crystal  space group  system  functional  remark  theoretical band gap E_g [eV]  expt.
Zn3CdSSe2Te  P1  ε_[001] = +0.8%, uniaxial  r2SCAN0  -  2.90  -
w-aluminum nitride  -  [0001]–[11-20] shear strain: +3.38%  DFT-LDA  -  4.22  unstrained AlN (wurtzite, P63mc): band gap 6.2 eV (298 K)
GaPSe4  P-42c  -  GLLB-SC  -  2.87  -
CsKRb2Li4Te4  I4mm  -1.5% biaxial strain in the (001) plane  DD-PBE0  -  3.67  -
CdHg2MgS4  Cm  -  DD-r2SCANH  -  1.91  -
SrLuAgSe3  C2/m  -  DSH  -  2.02  -
MnFe5  P2/m  -  DFT (PBEsol)  -  0.00  -
Zn2GaAl  C2/m  -  PBEsol+D3  -  0.00  -
Na2MnSnS4  I-4  -  evGW@r2SCAN  -  3.45  NaSn0.5Mn0.5S2 (alloy, trigonal, R-3m): band gap 0.7 eV
CsLi3Cl4  Cmmm  -  hybrid DFT (HSE06)  -  5.68  -
InCu3O2  P2  -  MGGAC  -  0.00  -
RbKLi2Se2  P4mm  (110) biaxial strain, ε = -3%  DFT (PBEsol)  -  2.55  -
BeMg2Zn2Te5  R3m  +2.4% uniaxial strain along [1-100]  DSH  -  3.03  -
ErAuCu4  F-43m  -  hybrid DFT (HSE06)  -  0.00  -
ScAsO4 (scandium arsenate)  I41/a  -  DFT-LDA  -  3.61  -
CoPdNi4  P3m1  -1.2% uniaxial strain along [11-20]  DFT-LDA  -  0.00  -
SrCaPt3Zn  R3m  +1.5% uniaxial strain along [1-100], other dimensions held  DFT (r2SCAN)  -  0.00  -
Fe2Ni3Pt  P4/mmm  -  hybrid DFT (HSE06)  doubtful: it relaxed to a cell whose proportions differ from the given one's by over 8%  0.00  -
B2GaAl2N5  I-4m2  -  HISS  -  4.61  -
tetragonal scheelite bismuth vanadate  -  -  HSEsol  -  3.29  -
BaRu  P63/mmc  -  DFT (r2SCAN)  -  0.00  -
4H-SiC  P63mc  -3.6% biaxial strain in the (0001) plane  hybrid DFT (HSE06)  -  2.91  unstrained SiC (4H, P63mc): band gap 3.1 eV (298 K)
TiMoWAl  P4mm  -  WC  -  0.00  -
HfSnPt2Se8  P2/m  ε_[100] = +2.4%, uniaxial  HSE06+D3(BJ)  -  0.37  -